First-principles data

formula	space group	case	theory	remark	result
SbPSe	#129	-	HSE06+D3(BJ)	-	V/N 21 Å³ per atom
MnCrP2	#194	-	AM05	-	V/N 12 Å³ per atom
Rb3RhClF5	#8	-	vdW-DF-cx	doubtful	electron effective mass 3.38 m0
IrSn2	#225	+0.75% (110) biaxial strain	DFT (PBEsol)	-	mean density of states in a window of roughly ±0.2 eV centred on EF 0.433 states/eV per atom; average Fermi velocity 7.517 10⁵ m/s; strain energy per atom 0.691 meV/atom; mean in-plane stress σ∥ (positive = tensile) 1.034 GPa
Cr2Ir	#227	-	HSE06 hybrid DFT	-	mean density of states in a window of roughly ±0.2 eV centred on EF 0.472 states/eV per atom
La4FeAg2	#12	pressure: 6 GPa	r2SCAN+SOC	-	mean density of states in a window of roughly ±0.2 eV centred on EF 0.933 states/eV per atom
C8H24N6NiO4	#2	-	HSE06 hybrid DFT	doubtful: it includes the strain energy of another functional's geometry	E_form -0.3 eV/atom
C22H12O4	P-1	-	r2SCAN+D3(BJ)	-	crystal density 1.527 g/cm³; mean nearest-neighbour distance 1.190 angstrom; lattice parameter along the a axis 5.932 angstrom; lattice constant b 7.510 angstrom; unit-cell parameter c 16.78 angstrom; ⟨d⟩ from the O site to its 2 NNs 1.375 angstrom
VRh	Cmmm	-3% biaxial strain in the (001) plane, other dimensions held	DFT (PBEsol)	-	mean density of states in a window of roughly ±0.2 eV centred on EF 0.730 states/eV per atom; average Fermi velocity 2.878 10⁵ m/s; strain energy per atom 49.55 meV/atom; mean in-plane stress σ∥ (positive = tensile) -21.48 GPa
ZnAs2Te	#160	+1% (0001) biaxial strain	rVV10	-	calculated energy gap 0.4 eV
Ba2Zn2PSbO	#8	-	DFT-LDA	doubtful: it includes the strain energy of another functional's geometry	E_form -1.3 eV/atom
BaNb3O8	C2/m	-	DFT (PBEsol)	-	V/N 17 Å³ per atom